Calculations on LiSr2Al(CN2)4 (space group No. 50) with r2SCANh yield a static dielectric constant of 9.6.

With HSE06, we obtain for InTaNF3 (space group No. 36) a static dielectric constant of 18.2.

Calculations on CaAlAsO4 (space group No. 37) with r²SCAN yield a static dielectric constant of 7.4.

With r²SCAN, we obtain for MgAl2TiN4 (space group No. 31) a static dielectric constant of 10.2.

With r2SCANh, we obtain for Na2Zn4W4SiO16F6 (space group No. 2) a static dielectric constant of 13.1.

Calculations on Y2O2Te (space group No. 164) with r²SCAN yield a static dielectric constant of 14.6.

Calculations on Ca4CrRhV2O12 (space group No. 2) with r2SCAN+U, with HSE06's ε∞ yield a static dielectric constant of 48.3.

With r2SCANh, we obtain for La3N2F3 (space group No. 12) a static dielectric constant of 15.1.